Calculated properties

With DFT (PBEsol), we obtain for the band of the O-H stretch of hydrogen-bonded OH bonded to Si (one mode per cell) at the reacting site before the step O-HfCl3* + glycol → O-HfCl2(OCH2CH2OH)* + HCl (earlier: HfCl4 binds at O-H and loses Cl as HCl) on hydroxylated α-cristobalite SiO2(101) (single silanols, 4.9 OH/nm²) (1.6 nm² cell) a ⟨d⟩ of the stretching bonds of 0.985 Å.

With DFT (PBEsol), we obtain for the band of the symmetric N-H stretch of NH2 bonded to Hf (the higher in wavenumber of 2 such; one mode per cell) at the reacting site after the step N-HfCl2(NH2)* + NH3 → N-HfCl(NH2)2* + HCl (earlier: HfCl4 binds at N-H and loses Cl as HCl, then NH3 replaces the grafted group's Cl with NH2, releasing HCl) on β-phase Si3N4 (0001) surface with areal densities of 6.0 NH2/nm² and 6.0 NH/nm² (1.5 nm² cell) (remark: the product may have lower forms) a ⟨d⟩ of the stretching bonds of 1.023 Å.

With DFT (PBEsol), we obtain for the band of the C-H stretch of CH bonded to two C and Si (one mode per cell) at the reacting site after the step Si-H* + CoCp2 → Si-C5H5* + CoH(C5H5) on H-passivated Si(100)-2×1 surface made up of H–Si–Si–H dimers (1.2 nm² cell) (remark: the product may have lower forms) a ⟨d⟩ of the stretching bonds of 1.106 Å.